Simulation summary

* AuCu4Y5 [P4/mmm], (110) slab, 9.8 Å thick film: HSEsol electronic density of states near the Fermi level (within about 0.2 eV) 0.721 states/eV per atom
* NiTa2Se6 [C2/m]: r2SCAN+rVV10 electronic density of states near the Fermi level (within about 0.2 eV) 0.167 states/eV per atom
* AgAuSn [F-43m], (110) slab, 11.3 Å thick film: DFT-HSE06 (remark: doubtful) electronic density of states near the Fermi level (within about 0.2 eV) 0.411 states/eV per atom
* Au2MgScSi2 [P-6m2], (11-20) slab, 8.4 Å thick film: DFT-HSE06 electronic density of states near the Fermi level (within about 0.2 eV) 0.311 states/eV per atom
* HfZrC [P3m1]: DFT-PBEsol electronic density of states near the Fermi level (within about 0.2 eV) 0.652 states/eV per atom, mean Fermi velocity ⟨v_F⟩ 3.071 10⁵ m/s, VRH shear modulus G 61.46 GPa, E_VRH 159.5 GPa, C11 307.5 GPa, C12 52.91 GPa
* L12 titanium trialuminide, (111) slab, 11.4 Å thick film: LDA (VWN) electronic density of states near the Fermi level (within about 0.2 eV) 0.397 states/eV per atom
* AlNiS2 [I-42d]: DFT (LDA) electronic density of states near the Fermi level (within about 0.2 eV) 0.691 states/eV per atom, spin polarisation in the vicinity of the Fermi level -39.56 %, largest single-site spin moment (m_max) 0.688 μ_B
* Ag4Al3, (100) film, about 11 Å thick ({211} on the underlying cubic axes): DFT (LDA) (remark: doubtful) electronic density of states near the Fermi level (within about 0.2 eV) 0.368 states/eV per atom
* AsCNbZr [P-3m1], (11-20) slab, 5.0 Å thick film: DFT-HSE06 electronic density of states near the Fermi level (within about 0.2 eV) 0.419 states/eV per atom
* LaFe2Si [R3m], (11-20) surface, 5.9 Å film: mBEEF electronic density of states near the Fermi level (within about 0.2 eV) 0.608 states/eV per atom, spin polarisation in the vicinity of the Fermi level -6.98 %, largest single-site spin moment (m_max) 2.450 μ_B
* Al2Mo3W3 [R32], (10-10) slab, 8.1 Å thick film: DFT (LDA) electronic density of states near the Fermi level (within about 0.2 eV) 0.901 states/eV per atom
* AlNNbTi [P-6m2], (11-20) slab, 6.0 Å thick film: DFT-HSE06 electronic density of states near the Fermi level (within about 0.2 eV) 0.425 states/eV per atom
* C5Hf4Nb [I4/m], (100) slab, 7.2 Å thick film: DFT-r2SCAN electronic density of states near the Fermi level (within about 0.2 eV) 0.280 states/eV per atom
* HfIr3Sc2 [P4/mmm]: TM electronic density of states near the Fermi level (within about 0.2 eV) 0.353 states/eV per atom
* SSc2Te [R3m], (11-20) slab, 5.6 Å thick film: DFT-PBEsol electronic density of states near the Fermi level (within about 0.2 eV) 0.701 states/eV per atom
* Fe4Ni5Pd4 [I4/m], (100) slab, 4.7 Å thick film: DFT-PBEsol electronic density of states near the Fermi level (within about 0.2 eV) 0.789 states/eV per atom, largest single-site spin moment (m_max) 3.161 μ_B
* Y2FeCo3 [P63/mmc], (10-10) surface, 8.8 Å film: DFT-r2SCAN electronic density of states near the Fermi level (within about 0.2 eV) 0.786 states/eV per atom, spin polarisation in the vicinity of the Fermi level -36.68 %, largest single-site spin moment (m_max) 2.686 μ_B
* Ag5Al4 [I4/mmm]: HISS electronic density of states near the Fermi level (within about 0.2 eV) 0.266 states/eV per atom
* In3Ir2, (0001)-oriented slab, ~11 Å thick, outermost In replaced by Cd: HISS electronic density of states near the Fermi level (within about 0.2 eV) 0.308 states/eV per atom
* GeIrY2 [P21/m], (100) slab, 10.7 Å thick film: optPBE-vdW electronic density of states near the Fermi level (within about 0.2 eV) 0.842 states/eV per atom
* Au5Cu4Mg [P4/mmm]: DFT-HSE06 electronic density of states near the Fermi level (within about 0.2 eV) 0.251 states/eV per atom
* CoMgRuSi [F-43m], (110) slab, 12.3 Å thick film: HISS electronic density of states near the Fermi level (within about 0.2 eV) 0.310 states/eV per atom
* Co3Cu [R-3m], (11-20) slab, 6.1 Å thick film: DFT-HSE06 (remark: doubtful: the cells may be in different spin or electronic states, so their differences needn't come from the stated change) electronic density of states near the Fermi level (within about 0.2 eV) 0.209 states/eV per atom, spin polarisation in the vicinity of the Fermi level 7.86 %, largest single-site spin moment (m_max) 2.219 μ_B
* HfN4TiV2 [R3m], (11-20) slab, 6.0 Å thick film: DFT-HSE06 electronic density of states near the Fermi level (within about 0.2 eV) 0.326 states/eV per atom
* Ag2Al7 [P-31m], (11-20) surface, 10.2 Å film: DFT-r2SCAN electronic density of states near the Fermi level (within about 0.2 eV) 0.312 states/eV per atom
* Al2Co3Nb [P4/mmm], (110) slab, 7.8 Å thick film: DFT (LDA) electronic density of states near the Fermi level (within about 0.2 eV) 0.976 states/eV per atom
* HfSe6Ti2 [P-31m]: r2SCAN+rVV10 electronic density of states near the Fermi level (within about 0.2 eV) 0.129 states/eV per atom
* A-type samarium oxide: DFT-r2SCAN electronic density of states near the Fermi level (within about 0.2 eV) 1.709 states/eV per atom, spin polarisation in the vicinity of the Fermi level 100 %, largest single-site spin moment (m_max) 4.877 μ_B
* AgInZr2 [P4/mmm], (110) slab, 4.4 Å thick film: DFT-HSE06 electronic density of states near the Fermi level (within about 0.2 eV) 0.950 states/eV per atom
* LaPdCuGa [R3m]: DFT-HSE06 electronic density of states near the Fermi level (within about 0.2 eV) 0.547 states/eV per atom, mean Fermi velocity ⟨v_F⟩ 5.188 10⁵ m/s
* Ta2WTiC4 [I-4m2], (100) surface, 8.8 Å film: DFT-r2SCAN (remark: doubtful) electronic density of states near the Fermi level (within about 0.2 eV) 0.381 states/eV per atom
* PtTi5Zn2 [I4/mmm], (100) slab, 7.6 Å thick film: DFT-r2SCAN electronic density of states near the Fermi level (within about 0.2 eV) 1.334 states/eV per atom